* wurtzite Al0.75Sc0.25N with Ca on 8.33% of the cation sites and Hf on 8.33% of the cation sites, stress-free, one quasi-random Al28Sc12Hf4Ca4N48 cell: r2SCAN+rVV10 (remark: the same calculation in HSE06 missed its lab check) computed bandgap (counting any defect levels) 2.48 eV
* SrSnO3 (ilmenite type), SG R-3, σ_ij = 0: HSE06 on r2SCAN+rVV10 geometries (remark: not checked against measurements; the ilmenite-type cell's phonons weren't tested) computed bandgap 4.60 eV
* cubic zinc-blende AlN with 16.7% of the cations substituted by Ga, zero stress, one Al40Ga8N48 special quasirandom structure (SQS): r2SCAN+rVV10 (remark: the same calculation in HSE06 missed its lab check) computed bandgap (counting any defect levels) 3.87 eV
* wurtzite GaN alloyed with Mg and Nb at 25% and 12.5% of the cation sites, respectively, zero stress, one Ga30Mg12Nb6N48 special quasirandom structure (SQS): HSE06 on r2SCAN+rVV10 geometries (remark: this method missed its lab check) computed bandgap (counting any defect levels) 2.38 eV
* orthorhombic (oIII, Pca2_1) Hf0.25Zr0.75O2 with 6.25% of its oxygen sites left vacant without charge compensation, zero stress, one Zr24Hf8O60 special quasirandom structure (SQS): HSE06 (remark: not checked against measurements) computed bandgap (counting any defect levels) 1.60 eV
* wurtzite Ga0.75Sc0.25N with 4.17% Y on the cation sublattice, zero stress, one Ga34Sc12Y2N48 special quasirandom structure (SQS): HSE06 (remark: this method missed its lab check) computed bandgap (counting any defect levels) 3.58 eV
* Pb-doped m-Hf0.5Zr0.5O2 (P21/c), 6.25 cat% Pb, with 3.12% compensating O vacancies, zero stress, one Hf15Zr15Pb2O62 special quasirandom structure (SQS): HSE06 on r2SCAN+rVV10 geometries (remark: not checked against measurements) computed bandgap (counting any defect levels) 4.05 eV
* polar o-ZrO2 with 6.25% of the cations replaced by Sm and 1.56% of the O sites left vacant as compensation, fully relaxed, one Zr30Sm2O63 SQS, uniform switching through the tetragonal P4_2/nmc structure: HSE06 on r2SCAN+rVV10 geometries (remark: 4f levels left out) computed bandgap (at the transition state) 5.02 eV
* zb-AlN:Mg,Ta with Mg on 16.7% and Ta on 8.33% of cation sites, zero stress, one Al36Mg8Ta4N48 special quasirandom structure (SQS): PBEsol (remark: the same calculation in HSE06 missed its lab check) computed bandgap (counting any defect levels) 0.74 eV
* Hf0.5Zr0.5O2, tetragonal, S.G. P42/nmc, 6.25% of cation sites occupied by Si, in-plane cell vectors of the polar phase's (111) plane scaled by 0% biaxial strain, own orientation of lowest energy, one special quasi-random Hf15Zr15Si2O64 cell: HSE06 on r2SCAN+rVV10 geometries (remark: not checked against measurements; the tetragonal cell is distorted, and is tetragonal only on average) computed bandgap (counting any defect levels) 5.73 eV
* wurtzite AlN alloyed with Ca and Ti at 4.17% and 4.17% of the cation sites, respectively, σ = 0, Al44Ca2Ti2N48 SQS (one configuration), lowest path found for P reversal of 48 f.u., no constraint on the path: HSE06 on r2SCAN+rVV10 geometries computed bandgap (at the transition state) 3.90 eV
* monoclinic (P21/c) Hf0.5Zr0.5O2 with Gd on 12.5% of the cation sites and Ta on 12.5% of the cation sites, stress-free, one quasi-random Hf12Zr12Gd4Ta4O64 cell: HSE06 on r2SCAN+rVV10 geometries (remark: not checked against measurements; 4f levels left out) computed bandgap (counting any defect levels) 5.03 eV
* tetragonal (P42/nmc) HfO2 with Gd on 6.25% of the cation sites and compensating vacancies on 1.56% of the O sites, clamped to the polar phase's (001) plane at +1% biaxial strain, in its own lowest orientation, one quasi-random Hf30Gd2O63 cell: HSE06 on r2SCAN+rVV10 geometries (remark: not checked against measurements; the tetragonal cell is distorted, and is tetragonal only on average; 4f levels left out) computed bandgap (counting any defect levels) 5.87 eV
* rutile TiO2 with 2 Ti replaced by Al and 1 oxygen vacancy in a supercell of 8 formula units, (001) epilayer, -1% biaxial strain, most stable atomic arrangement identified, sp. gr. Cm: DD-PBE0 on r2SCAN+rVV10 geometries (remark: not checked against measurements) computed bandgap 3.79 eV
* polar orthorhombic (Pca21) ZrO2 with Zn on 3.12% of the cation sites and compensating vacancies on 1.56% of the O sites, (111) film at +2% biaxial strain, one quasi-random Zr31ZnO63 cell: LDA (remark: not checked against measurements) computed bandgap (counting any defect levels) 3.45 eV
* cubic zinc-blende GaN with 45.8% of the cations substituted by Sc, zero stress, one Ga26Sc22N48 special quasirandom structure (SQS): PBEsol (remark: the same calculation in HSE06 missed its lab check) computed bandgap (counting any defect levels) 2.65 eV
* Be-doped rock-salt MgO (1 Be replacing Mg in 16 formula units), (111)-oriented film under +2% biaxial strain, space group Cm: PBEsol (remark: not checked against measurements) computed bandgap 4.12 eV
* rutile TiO2 supercell (16 formula units) with 1 Sc and 1 Ta substituting for Ti atoms, lowest arrangement found, stress-free, space group Fmm2: r2SCAN+rVV10 (remark: not checked against measurements; its symmetry isn't settled) computed bandgap 2.26 eV
* superlattice of alternating rutile TiO2 and SiO2 layers in the (101) orientation, 1/3 cation-layer period, stress-free, P21 symmetry: HSE06 on r2SCAN+rVV10 geometries (remark: not checked against measurements) computed bandgap 3.22 eV
* polar orthorhombic (Pca21) HfO2 with uncompensated vacancies on 3.12% of the O sites, (001) film at 0% biaxial strain, Hf32O62 cell: r2SCAN+rVV10 (remark: not checked against measurements) computed bandgap (counting any defect levels) 1.59 eV
* wurtzite AlN, 180° domain wall, (31-40) wall plane, IDB* with kinks 3.5 u.c. apart, migration step = shift of the existing kinks: r2SCAN+rVV10 (remark: not checked against measurements; small changes of the gap are unreliable) computed bandgap (of a single domain, on the supercell's k-mesh) 4.89 eV, computed bandgap (with the walls, on the supercell's k-mesh) 4.77 eV, VBM shift relative to a single domain 0.10 eV, E_c − E_c(single domain) -0.03 eV
* P21/c ZrO2 doped with 12.5% Ce on cation sites, the dopants filling adjacent cation planes in turn perpendicular to the b axis of the polar phase, variable-cell relaxation to zero stress, Zr28Ce4O64 supercell: HSE06 (remark: not checked against measurements) computed bandgap (counting any defect levels) 4.11 eV
* Hf0.5Zr0.5O2 + 6.25 at.% Ge (cation basis), orthorhombic Pbca, antipolar, zero stress, one Hf15Zr15Ge2O64 special quasirandom structure (SQS): HSE06 on r2SCAN+rVV10 geometries (remark: not checked against measurements) computed bandgap (counting any defect levels) 5.13 eV
* Zr-doped SrTiO3 perovskite (1 Zr replacing Ti per 4 f.u.), P1 phase, (001) film, biaxial strain of +2%: PBEsol (remark: not checked against measurements; for one orientation of the dopants) computed bandgap 2.66 eV
* wurtzite GaN alloyed with Zn and Si at 16.7% and 16.7% of the cation sites, respectively, (0001) thin film under 0% biaxial strain, one quasirandom Ga32Zn8Si8N48 supercell: HSE06 on r2SCAN+rVV10 geometries (remark: this method missed its lab check) computed bandgap (counting any defect levels) 2.69 eV
* polar o-Hf0.5Zr0.5O2 with 3.12% of the cations replaced by Ca and 1.56% of the O sites left vacant as compensation, in-plane cell vectors of the polar phase's (111) plane scaled by +2% biaxial strain, own orientation of lowest energy, one special quasi-random Zr16Hf15CaO63 cell: HSE06 on r2SCAN+rVV10 geometries (remark: not checked against measurements) computed bandgap (counting any defect levels) 5.10 eV
* perovskite (SrTiO3)_8 containing 1 Ti-site Al and 1 O-site F, lowest-energy config. found, stress σ = 0, s.g. P1: LDA (remark: not checked against measurements) computed bandgap 1.83 eV
* w-AlN:In with In at 8.33% of cation sites, filling adjacent (0001) cation layers successively, variable-cell relaxation to zero stress, Al44In4N48 supercell: HSE06 (remark: this method missed its lab check) computed bandgap (counting any defect levels) 4.55 eV
* layered hexagonal ZnO alloyed with Mg (4.17% of the cation sublattice), flat layers imposed, zero stress, one Zn46Mg2O48 special quasirandom structure (SQS): HSE06 on r2SCAN+rVV10 geometries (remark: this method missed its lab check) computed bandgap (counting any defect levels) 2.79 eV
* Sr+Sn co-substituted rocksalt AlN (cation-site fractions: 4.17% Sr, 4.17% Sn), zero stress, one Al44Sr2Sn2N48 special quasirandom structure (SQS): HSE06 on r2SCAN+rVV10 geometries (remark: this method missed its lab check) computed bandgap (counting any defect levels) 4.46 eV
* tetragonal (P42/nmc) phase of HfO2 doped with Lu on 18.8% of cation sites, with 4.69% of the O sites vacant for charge compensation, zero stress, one Hf26Lu6O61 special quasirandom structure (SQS): HSE06 (remark: not checked against measurements; the tetragonal cell is distorted, and is tetragonal only on average; nearer to cubic than to tetragonal) computed bandgap (counting any defect levels) 5.89 eV
* wurtzite GaN with Ca on 16.7% of the cation sites and Nb on 8.33% of the cation sites, stress-free, one quasi-random Ga36Ca8Nb4N48 cell: HSE06 (remark: this method missed its lab check) computed bandgap (counting any defect levels) 2.54 eV